{"compound": "trigonal Ge1 Mg1 N2", "space_group": "#156", "method": "SevenNet-l3i5 (machine-learned potential)", "shear modulus (Hill average) [GPa]": 64.62, "Young's modulus (Hill average) [GPa]": 167.4, "elastic constant C11 [GPa]": 239.0, "elastic constant C12 [GPa]": 110.5, "elastic constant C13 [GPa]": 70.54, "elastic constant C33 [GPa]": 248.9}
{"compound": "2H-ScCuO2", "space_group": "P63/mmc", "method": "PET-OMAD-S (machine-learned potential)", "shear modulus (Hill average) [GPa]": 31.10, "Young's modulus (Hill average) [GPa]": 87.00, "elastic constant C11 [GPa]": 202.3, "elastic constant C12 [GPa]": 77.59, "elastic constant C13 [GPa]": 103.1, "elastic constant C33 [GPa]": 378.5}